When AlAuTi (No. 107) is calculated with MGGAC, the electronic density of states near the Fermi level (within about 0.2 eV) is 0.492 states/eV per atom and the mean Fermi velocity ⟨v<sub>F</sub>⟩ is 4.363 10⁵ m/s.
When a slab cut parallel to the (110) plane of Cu<sub>3</sub>RuY<sub>4</sub> (about 7 Å thick, with Ni for the outermost Cu) is calculated with DFT-PBEsol, the nearest-neighbor distance averaged over all atoms is 2.817 angstrom, the thickness excluding van der Waals radii is 4.822 angstrom and the first-neighbor distance from a substitutional site to the film's host atoms is 2.682 angstrom.